Calculated properties

| Compound | Symmetry | Case | Theory | Remark | Result |
|---|---|---|---|---|---|
| gaseous Mo(C6H6)2 | - | name: bis(benzene)molybdenum | binary-encounter-Bethe (BEB) theory on Hartree-Fock orbitals with an ωB97M-V threshold | not checked against measurements | kiz (Maxwellian, Te = 2 eV) 5.4e-15 m³/s; kiz (Maxwellian, Te = 3 eV) 2.2e-14 m³/s; kiz (Maxwellian, Te = 5 eV) 8.2e-14 m³/s |
| wurtzite AlN | P63mc | Cr on Al's site, charge -1, spin 2, about C3v symmetry, nucleus: Cr with 4 N at 2.03 to 2.07 Å, part of the defect and with the most spin | PBEsol on HSE06 geometries | transition-metal guests' couplings missed their lab check; the orbital term is left out, and may be large | A_iso(⁵³Cr) 18.8 MHz; anisotropic hyperfine constant b of ⁵³Cr (A∥ = a + 2b) 5.78 MHz |
| H interstitial in amorphous Ga-Zn-O (Ga:Zn = 1:1) | - | 162-atom cell, configuration 8 | r²SCAN + transition-state theory | a learned potential made the glass; not checked against measurements | kinetic isotope effect for diffusion, DH/DD, at 100 °C 2.2 |
| amorphous In-Ga-Zn oxide (In:Ga:Zn = 1:4:1) | - | Ga atom (bonded to 5 O and 1 H; to 6 O without the defect; 2.11 Å from the defect) at an O vacancy holding one H (charge +1; as H on metal; the missing O was bonded to 1 In and 3 Ga; nearest metals Ga at 1.9 Å, Ga at 2.1 Å, Ga at 2.5 Å, In at 2.5 Å and Ga at 3.2 Å) | r²SCAN | not checked against measurements; a learned potential made the glass; without the cell's charged background, about 0.2 eV higher per unit of positive charge; with the core hole its sign may differ | Ga 1s binding energy shift in the initial-state approximation, relative to the Ga mean in the pristine film -0.11 eV; initial-state Ga 1s core-level binding energy shift relative to the same atom in the defect-free structure 0.43 eV |
| gas-phase reaction ScCl3 + CH3CH2OH → Sc(CH3CH2O)Cl2 + HCl | - | - | collision-limit rate theory on r²SCAN-D4//ωB97X-D3(BJ) | the same calculation in ωB97M-V missed its lab check on rates; no saddle was found, and the real rate may be far lower; the pair may be trapped as a complex | upper limit to log₁₀ k at 100 °C (high-pressure limit, k in cm³ molecule⁻¹ s⁻¹) -10.7; upper limit to log₁₀ k at 200 °C (high-pressure limit, k in cm³ molecule⁻¹ s⁻¹) -10.5; upper limit to log₁₀ k at 300 °C (high-pressure limit, k in cm³ molecule⁻¹ s⁻¹) -10.3; upper limit to log₁₀ k at 400 °C (high-pressure limit, k in cm³ molecule⁻¹ s⁻¹) -10.2 |
| Ru(0001) (clean) | - | band of the bend of SiH bonded to three Ru (mixed with the antisymmetric stretch of H bonded to Ru and Si; symmetric stretch of H bonded to Ru and Si; the higher in wavenumber of 2 such; one mode per cell) at the reacting site before the step SiH3* → SiH2* + H* (earlier: SiH4 dissociates at its bond to H), computational cell 1.0 nm² in area | r²SCAN+rVV10 | other bonds also changed, which the equation doesn't show | relative weight of the specified vibration in the band 54 % |
| cubic Y2O3 | - | substitutional F on the O site (F(O)), total magnetic moment 0 μB for q = +1 and 1 μB for q = 0 | DD-r²SCAN | - | E(0/1+) - E_VBM 5.81 eV; E_CBM - E(0/1+) 1.00 eV |
| Cl-terminated Ge(111) (one Cl per top Ge) with 0.8 O per nm² adsorbed | - | periodic surface cell, 1.25 nm² in area | rev-vdW-DF2//r²SCAN+rVV10 | a rebuilt layer, which a real surface needn't reach; r2SCAN+rVV10 missed its lab check on level shifts | modification-induced vacuum level shift, measured against the potential deep inside the slab 0.06 eV |